Calculated properties

Crystal	Case	Theory	Remark	Result
a free-standing (100) film of 8 cation layers cut from tetragonal (P42/nmc) HfO2	indexed on a 3.6 × 3.6 × 5.2 Å cell, 2×1 cell, bare	r2SCAN+rVV10	not checked against measurements; the film left that phase as it relaxed, and what it became depends on the search	cation-plane spacing d(1–2), numbered from the outermost plane, mean of top and bottom 1.161 Å; cation-plane spacing d(2–3), numbered from the outermost plane, mean of top and bottom 2.471 Å; cation-plane spacing d(3–4), numbered from the outermost plane, mean of top and bottom 1.303 Å; cation-plane spacing d(4–5), numbered from the outermost plane, mean of top and bottom 2.370 Å
M-phase (P21/c) ZrO2 (-101) film with 5 layers of metal ions and vacuum on both sides	clean surface	r2SCAN+rVV10	not checked against measurements	cation-plane spacing d(1–2), numbered from the outermost plane, mean of top and bottom 1.723 Å; cation-plane spacing d(2–3), numbered from the outermost plane, mean of top and bottom 1.919 Å
a free-standing (110) film of 8 cation layers cut from monoclinic (P21/c) Hf0.5Zr0.5O2	Hf and Zr in alternate planes, with 3 × (O replaced by 2 F) on each face per 38 Å² cell	r2SCAN+rVV10	not checked against measurements	interplanar spacing of cation planes 1 and 2, indexed from the surface with the higher vacuum energy level 1.611 Å; interplanar spacing of cation planes 2 and 3, indexed from the surface with the higher vacuum energy level 2.102 Å; interplanar spacing of cation planes 3 and 4, indexed from the surface with the higher vacuum energy level 1.527 Å; interplanar spacing of cation planes 4 and 5, indexed from the surface with the higher vacuum energy level 2.107 Å; interplanar spacing of cation planes 5 and 6, indexed from the surface with the higher vacuum energy level 1.518 Å; interplanar spacing of cation planes 6 and 7, indexed from the surface with the higher vacuum energy level 2.114 Å